When RbK2OF (P21/m) is calculated with r²SCAN, the b-axis hole mass m_h,b is 3.0 m₀ and the [101] hole mass is 23 m₀.
When tetragonal LaMg2Ag2 (No. 139) is calculated with r²SCAN, the La 5d electron count per atom (filled states) is 2.4, the occupied La 5d band centre relative to E_F is -1.72 eV, the La 4f electron count per atom (filled states) is 0.1, the occupied La 4f band centre relative to E_F is -1.44 eV, the Ag 4d electron count per atom (filled states) is 9.8 and the occupied Ag 4d band centre relative to E_F is -5.26 eV.
When orthorhombic NaSr3Cl7 (No. 63) is calculated with r2SCAN+rVV10, the DOS effective mass m_d* of the conduction band is 0.45 m₀, the effective density of states in the conduction band at 300 K is 7.6e+18 cm^-3, the splitting between the lowest and second-lowest conduction bands is 0.63 eV, the m_h is 1.7 m₀, the m*_DOS,h is 7.4 m₀ and the effective density of states at the valence band edge at 300 K is 5.1e+20 cm^-3.
We ran r²SCAN on SrCaGe4 (Immm) and found that its d_NN(Ge–Ge) is 2.50 angstrom, its shortest Ca–Ge distance is 3.22 angstrom and its shortest Sr–Ge distance is 3.33 angstrom.
We ran r²SCAN on monoclinic Sr2Pd6GeSb (No. 12) and found that its N_4d(E_F) of Sr in states/(eV·Sr atom) is 0.19, its N_4d(E_F) of Pd in states/(eV·Pd atom) is 0.28, its N_4s(E_F) of Ge in states/(eV·Ge atom) is 0.016, its N_4p(E_F) of Ge in states/(eV·Ge atom) is 0.63, its N_5s(E_F) of Sb in states/(eV·Sb atom) is 0.030 and its N_5p(E_F) of Sb in states/(eV·Sb atom) is 0.72.
We ran r²SCAN on tetragonal Zr5Rh4Pd (No. 123) and found that its ρλ along the worst axis is 16.9 ×10⁻¹⁶ Ω m².
We ran r2SCAN+rVV10 on K2TlInCl6 (R3) and found that its avg. Bader charge (K) is 0.88 e, its avg. Bader charge (Tl) is 0.75 e, its avg. Bader charge (In) is 1.75 e and its avg. Bader charge (Cl) is -0.71 e.
When hexagonal NdRh3B2 (No. 191) is calculated with r²SCAN, the Nd 5d electron count per atom (filled states) is 2.1, the occupied Nd 5d band centre relative to E_F is -3.04 eV, the Rh 4d electron count per atom (filled states) is 8.2, the occupied Rh 4d band centre relative to E_F is -3.25 eV, the B 2p electron count per atom (filled states) is 2.4 and the occupied B 2p band centre relative to E_F is -4.20 eV.
We ran r²SCAN on Nb2PdPt9 (P4/mmm) and found that its shortest Nb–Pt distance is 2.68 angstrom, its d_NN(Pt–Pt) is 2.77 angstrom and its shortest Pd–Pt distance is 2.80 angstrom.
When orthorhombic La2AgGaS5 (No. 36) is calculated with r2SCAN with spin–orbit coupling, the valence-band spin splitting is 41 meV and the CB spin splitting is 0.00 meV.
We ran r²SCAN on ScMgZr2 (Pmm2) and found that its small-sphere absorption in water over the 400–700 nm range is 16 μm²/μm³ and its small-sphere absorption in water over the 700–1350 nm range is 4.1 μm²/μm³.
We ran r2SCAN shifted to the HSE06 gap on monoclinic K5LiGe2O7 (No. 14) and found that its long-wavelength refractive index is 1.62, its electronic dielectric constant is 2.62, its refractive index at 589 nm is 1.64, its zero-frequency electronic birefringence Δn(0) is 0.015, its refractive-index anisotropy at 589 nm is 0.016 and its Abbe coefficient is 47.
We ran r2SCAN+rVV10 on monoclinic Ba2Ca2Rh (No. 12) and found that its d ln μ/d ln V of the magnetic moment μ is 0.44 and its modulus of hydrostatic compression is 13.7 GPa.
We ran r²SCAN on monoclinic Pd2Au4Bi3 (No. 12) and found that its spectral width of the hyperbolic regime is 0.00 eV and its mean imaginary part of the interband dielectric function from 800 to 2500 nm is 39.
We ran r²SCAN on tetragonal CaPd2CuAs (No. 129) and found that its elastic modulus c11 is 128 GPa, its elastic modulus c12 is 66.3 GPa, its elastic modulus c13 is 101 GPa, its elastic modulus c33 is 163 GPa, its elastic modulus c44 is 41.2 GPa and its elastic modulus c66 is 42.1 GPa.
When triclinic NiMn3Am4O12 (No. 2) is calculated with r2SCAN+U, the mean atomic volume is 12 Å^3/atom.
We ran r2SCAN+rVV10 on monoclinic Ca5GeSe6 (No. 12) and found that its DOS effective mass m_d* of the conduction band is 1.1 m₀, its effective density of states in the conduction band at 300 K is 2.7e+19 cm^-3, its splitting between the lowest and second-lowest conduction bands is 0.42 eV, its m_h is 2.2 m₀, its m*_DOS,h is 3.3 m₀ and its effective density of states at the valence band edge at 300 K is 1.5e+20 cm^-3.
When Y2Ni3Ga6 (P-62m) is calculated with r²SCAN, the N_4d(E_F) of Y in states/(eV·Y atom) is 0.63, the N_3d(E_F) of Ni in states/(eV·Ni atom) is 0.48, the N_4s(E_F) of Ga in states/(eV·Ga atom) is 0.040 and the N_4p(E_F) of Ga in states/(eV·Ga atom) is 0.37.
We ran r2SCAN+U on CrTiF6 (P-1) and found that its m_h* (37° from c) is 3.9 m₀, its hole effective mass m_h* at 37° from [010] is 21 m₀ and its hole effective mass at 6° from the a* axis is 38 m₀.
When orthorhombic Ho2Nb3Ge4 (No. 62) is calculated with r²SCAN, the Ge 4p electron count per atom (filled states) is 2.9 and the occupied Ge 4p band centre relative to E_F is -2.97 eV.
We ran r²SCAN on rhombohedral CoZr3Se6 (No. 148) and found that its mean atomic volume is 22 Å^3/atom.
When monoclinic Y2Ag2Te3Se (No. 8) is calculated with r2SCAN+rVV10 shifted to the HSE06 gap, the calculated absorption onset energy minus bandgap is 0.59 eV, the threshold energy for direct absorption of 10 per micrometer is 2.50 eV, the α_direct at λ = 589 nm is 2.5 per μm and the ideal solar cell efficiency η (thickness L = 0.5 μm, direct absorption) is 17.6 %.
We ran r²SCAN on Co4Ni4Pt5 (I4/m) and found that its shortest Co–Pt distance is 2.49 angstrom and its d_NN(Ni–Ni) is 2.49 angstrom.
We ran r²SCAN on trigonal Rb3Eu(PO4)2 (No. 164) and found that its Rb 4p electron count per atom (filled states) is 6.0, its normalized first moment of the occupied Rb 4p projected density of states about the VBM is -9.20 eV, its Eu 5d electron count per atom (filled states) is 1.3, its normalized first moment of the occupied Eu 5d projected density of states about the VBM is -3.84 eV, its Eu 4f electron count per atom (filled states) is 6.2 and its normalized first moment of the occupied Eu 4f projected density of states about the VBM is -0.86 eV.